The complex formed by fluorine substituting for oxygen and hafnium substituting for aluminum in sapphire (aluminum oxide) (charge +1, spin 1/2, about C1 symmetry, nucleus: Hf with 5 O at 1.99 to 2.12 Å and 1 F at 2.10 Å, part of the defect and with the most spin) was studied in DD-PBE0 on HSE06 geometries (remark: hardly checked against measurements for such a metal; the orbital term is left out, and may be large; the isotropic part lacks core polarization), where its isotropic hyperfine coupling constant of ¹⁷⁷Hf equals 0.94 MHz and its ¹⁷⁷Hf dipolar HFC A$_{dip}$ (A∥ = A$_{iso}$ + 2A_dip) equals -15.5 MHz.

Within r²SCAN on HSE06 geometries, Sr on Hf's site in monoclinic HfO2 (P21/c) (charge -1, spin 1/2, about C1 symmetry, nucleus: Hf with 7 O at 1.97 to 2.30 Å, 2.09 Å from the atom with the most spin) (remark: this charge is never the stable one; the isotropic part lacks core polarization) is found to have an isotropic hyperfine coupling constant of ¹⁷⁷Hf of -19.8 MHz and a ¹⁷⁷Hf dipolar HFC A$_{dip}$ (A∥ = A$_{iso}$ + 2A_dip) of -1.04 MHz.

Within PBEsol on HSE06 geometries, Al on Si's site next to P on Si's site in HfSiO4 (I41/amd) (charge -1, spin 1/2, about C1 symmetry, nucleus: Hf with 8 O at 2.10 to 2.27 Å, 3.49 Å from the atom with the most spin) (remark: this charge is never the stable one; the isotropic part lacks core polarization) is found to have an isotropic hyperfine coupling constant of ¹⁷⁷Hf of -6.65 MHz and a ¹⁷⁷Hf dipolar HFC A$_{dip}$ (A∥ = A$_{iso}$ + 2A_dip) of 0.48 MHz.

Within PBEsol on HSE06 geometries, the complex formed by aluminum substituting for hafnium and fluorine substituting for oxygen in HfZrO$_4$ (HZO) (Pc) (polar orthorhombic phase, Hf and Zr in alternate (001) planes, charge +1, spin 1/2, on the O site with 2 Hf and 1 Zr at a mean 2.11 Å, about C1 symmetry, nucleus: Hf with 7 O at 2.01 to 2.46 Å, 2.46 Å from the atom with the most spin) (remark: a lower, rearranged state exists; the isotropic part lacks core polarization) is found to have an isotropic hyperfine coupling constant of ¹⁷⁷Hf of -8.93 MHz and a ¹⁷⁷Hf dipolar HFC A$_{dip}$ (A∥ = A$_{iso}$ + 2A_dip) of -0.51 MHz.

Within DD-PBE0 on HSE06 geometries, the complex formed by hafnium substituting for zirconium and titanium substituting for zirconium in baddeleyite (zirconium dioxide) (charge -2, spin 1, about C1 symmetry, nucleus: Hf with 7 O at 2.08 to 2.27 Å, part of the defect, 3.4 Å from the atom with the most spin) (remark: hardly checked against measurements for such a metal; the isotropic part lacks core polarization) is found to have an isotropic hyperfine coupling constant of ¹⁷⁷Hf of 3.66 MHz and a ¹⁷⁷Hf dipolar HFC A$_{dip}$ (A∥ = A$_{iso}$ + 2A_dip) of -0.10 MHz.